{"formula": "Si(100)-2×1 with the dangling bond of every dimer atom saturated by one H", "case": "etch step (*Si)2(*SiH)Si• + BCl3(g) → (*Si)2(*SiH)SiCl + BCl2(g) (the dangling bond taking Cl from BCl3), 1.18 nm² cell", "xc": "HSE06-D3(BJ)//r²SCAN+rVV10", "remark": "its k-points omit Γ, so the gap may be too wide", "slab LUMO energy vs. vacuum after reaction, with any gas-phase product removed [eV]": -3.61}